Computed values

MoVC in Pca2$_1$ by v2-sregTM => density of states N(E) averaged over approximately E$_F$ ± 0.4 eV 0.555 states/eV per atom
Gd3GaO in Pm-3m by r2SCAN => density of states N(E) averaged over approximately E$_F$ ± 0.4 eV 0.611 states/eV per atom, spin polarization P close to the Fermi level 23.09 %, highest spin magnetic moment among all atomic sites 6.984 μB
NbTa$_5$C$_6$ in P$\bar{3}$m1, neutral B at an interstitial site, simulation box of 48 atoms by PBEsol => density of states N(E) averaged over approximately E$_F$ ± 0.4 eV 0.304 states/eV per atom
2H-TaSe$_2$ in P6$_3$/mmc, Sc substitutional on Ta, 1 in every 8 substituted by rVV10 (remark: doubtful: the cell isn't fully relaxed) => density of states N(E) averaged over approximately E$_F$ ± 0.4 eV 0.571 states/eV per atom
Sc$_3$Si$_5$ in P31m, neutral Si on the Sc site, simulation box of 24 atoms by r²SCAN+D3(BJ) (remark: doubtful: the average over energy may be far from the value at the Fermi level itself, and can even change the other way) => density of states N(E) averaged over approximately E$_F$ ± 0.4 eV 0.330 states/eV per atom
Ag$_5$Pt$_7$ in P2/m, neutral Ag on the Pt site (next to 5 Ag and 7 Pt), simulation box of 24 atoms by HSE06 => density of states N(E) averaged over approximately E$_F$ ± 0.4 eV 0.518 states/eV per atom
Y3Cu2In3 in P31m by r²SCAN+SOC => density of states N(E) averaged over approximately E$_F$ ± 0.4 eV 0.596 states/eV per atom
2H-NbTe$_2$, neutral Te on the Nb site, simulation box of 24 atoms by optB88-vdW => density of states N(E) averaged over approximately E$_F$ ± 0.4 eV 0.641 states/eV per atom